Simulation summary

At the HISS level, a near-interfacial germanium vacancy in a SiO2/Si0.5Ge0.5 heterostructure ((001) orientation, Si0.5Ge0.5 strained to match Si) (9.0 Å into Si0.5Ge0.5 from interface no. 2, site having 2 Ge and 2 Si atoms as bonding partners) (remark: one site in one model; one charge is only metastable; a nearby site is lower; a lower state of another sort isn't counted; the same calculation in HSE06 missed its lab check) shows a +1/0 trap level above the Si0.5Ge0.5 valence band edge of -0.05 eV.